| Compound | Symmetry | System | Theory | Remark | Result |
|---|---|---|---|---|---|
| TiMoAl2Si2 | Pmma | - | r2SCAN meta-GGA | - | cell volume per atom 14.6 A^3/atom |
| InPaO3 | R3m | (10-11) surface | r²SCAN+rVV10 | may be polar | surface energy 1.04 J/m2 |
| Bi4ZnO9 | P2/c | - | r2SCAN meta-GGA | - | E_form -1.11 eV/atom |
| SbSiN | Pca21 | - | r2SCAN meta-GGA | - | mass per unit volume 4.06 g cm⁻³; E_hull (compound itself excluded from the hull) 163 meV per atom; E_coh 4.59 eV/atom |
| Mn5Al8 | C2/m | - | r2SCAN meta-GGA | - | largest atom-resolved magnetic moment 2.95 Bohr magnetons; volume magnetization μ_0M 0.00 T; unsigned degree of spin polarisation at E_F 0.00 %; energy advantage of parallel spin alignment over the best alternative arrangement -64 meV per magnetic atom |
| LiAlSi2N4 | Pc | - | r2SCAN meta-GGA | - | self-trapped hole (STH) binding energy 0.38 eV; single-particle level of the hole polaron measured from the VBM 1.35 eV |
| Ta49Si23 | P422 | - | r2SCAN meta-GGA | - | cell volume per atom 16.1 A^3/atom |
| BaMg2GaAlN4 | P2/m | - | r2SCAN meta-GGA | - | r2SCAN-calculated ε_inf 5.45 |